Calculations on LuScB2O6 [R-3, No. 148] with hybrid DFT (HSE06) yield a largest principal value of the lattice thermal conductivity tensor at 300 K (HSE06) of 10.23 W/m-K.

Calculations on lanthanum tungsten nitride (LaWN3) [R3m, No. 160] with HSE06 with spin-orbit coupling yield a Rashba contribution to the spin texture at the valence band edge (HSE06) of 0.00 %.

With DFT (r2SCAN), we obtain for AlInSc2 [P4/mmm, No. 123] a D_calc of 4.62 g/cm^3, an energy relative to competing phases of 9 meV atom⁻¹, a cohesion energy of 4.02 eV per atom and a density of states at the Fermi energy of 0.54 per eV per atom.

Calculations on the Cr3Ta2Si (21-30) surface [P63/mmc, No. 194] (NM calculation) with DFT (r2SCAN) yield a γ_surf of 3.45 J/m2.